Calculated properties

SiCl$_{3}$F* → SiCl$_{2}$F* + Cl* on Ni/Si-terminated NiSi(111) by rev-vdW-DF2 => transition-state Si–Cl bond length for the bond being broken 2.13 Å, magnitude of the imaginary frequency at the transition state in the rigid-slab approximation 104 cm^-1, total net Bader charge of the adsorbed species in the TS geometry -0.22 e, ZPE correction to E$_{a}$,fwd -0.03 eV
SiCl$_{3}$(ads) → SiCl$_{2}$(ads) + Cl(ads) on Si-terminated PtSi(011) (axes b < a < c) by rev-vdW-DF2 => transition-state Si–Cl bond length for the bond being broken 2.69 Å, magnitude of the imaginary frequency at the transition state in the rigid-slab approximation 86 cm^-1, total net Bader charge of the adsorbed species in the TS geometry -0.29 e, ZPE correction to E$_{a}$,fwd -0.03 eV
SiHCl$_{2}$_ads → SiHCl_ads + Cl_ads step on the Ru/Si-terminated surface of CsCl-type RuSi(110) by rev-vdW-DF2 => transition-state Si–Cl bond length for the bond being broken 2.83 Å, magnitude of the imaginary frequency at the transition state in the rigid-slab approximation 35 cm^-1, total net Bader charge of the adsorbed species in the TS geometry -0.15 e, ZPE correction to E$_{a}$,fwd -0.03 eV
the reaction Si2Cl6* → SiCl2SiCl3* + Cl* on Si-terminated C54-TiSi2(111) by rev-vdW-DF2 => transition-state Si–Cl bond length for the bond being broken 2.34 Å, magnitude of the imaginary frequency at the transition state in the rigid-slab approximation 42 cm^-1, total net Bader charge of the adsorbed species in the TS geometry -0.54 e, ZPE correction to E$_{a}$,fwd -0.03 eV